First-principles data

At the r2SCAN level, a neutral Co vacancy (site 4 of 4) in Fe8Co7Ni [I4/mmm] (32-atom cell) shows a near-Fermi-level density of states (DOS, window half-width ≈ 0.4 eV) of 0.559 states/eV per atom, a DOS spin polarization near E_F of -52.36 %, a net spin magnetization integrated over the cell of 73.64 μB and a largest local magnetic moment (spin contribution) of 3.160 μB.

At the HSE06 level, Sn substituting for Nb in CrNbCN [R3m] (1 in 7) shows a near-Fermi-level density of states (DOS, window half-width ≈ 0.4 eV) of 0.130 states/eV per atom, a DOS spin polarization near E_F of -82.04 %, a net spin magnetization integrated over the cell of 15 μB and a largest local magnetic moment (spin contribution) of 2.525 μB.

At the r2SCAN level, Ta substituting for V (site 1 of 3) in V5Ni [C2/m] (1 in 20) shows a near-Fermi-level density of states (DOS, window half-width ≈ 0.4 eV) of 1.163 states/eV per atom.

According to r2SCAN, Co3SiGe2 [P-3m1] has a near-Fermi-level density of states (DOS, window half-width ≈ 0.4 eV) of 0.323 states/eV per atom, a DOS spin polarization near E_F of -8.09 %, a Hill shear modulus of 57.31 GPa, a Young's modulus (Voigt–Reuss–Hill average) of 156.5 GPa, a largest local magnetic moment (spin contribution) of 0.969 μB and a ΔH_mix relative to CoSi (Pm-3m) and CoGe (Pm-3m) of 28.49 meV per atom.

At the PBEsol level, the C_N defect (site 2 of 6) in Zr4TiNbN6 (zirconium titanium niobium nitride) [P3m1] (1 in 24) (remark: doubtful: the cells may differ in a second way, such as a distortion that only some of them made, so their differences needn't come from the stated change) shows a near-Fermi-level density of states (DOS, window half-width ≈ 0.4 eV) of 0.360 states/eV per atom.

At the r²SCAN+SOC level, the V_Mo^0 defect (next to 2 Mo and 6 Ta) in Ta3Mo5 intermetallic [P4/mmm] (32-atom cell) shows a near-Fermi-level density of states (DOS, window half-width ≈ 0.4 eV) of 0.657 states/eV per atom.

At the r²SCAN+SOC level, a neutral Te vacancy (8-fold site) in Sc7As2Te2 [Imm2] (33-atom cell) (remark: doubtful: the average over energy may be far from the value at the Fermi level itself, and can even change the other way) shows a near-Fermi-level density of states (DOS, window half-width ≈ 0.4 eV) of 0.901 states/eV per atom.

At the PBEsol level, NaPoSe2 [I4_1/amd] shows a near-Fermi-level density of states (DOS, window half-width ≈ 0.4 eV) of 0.206 states/eV per atom.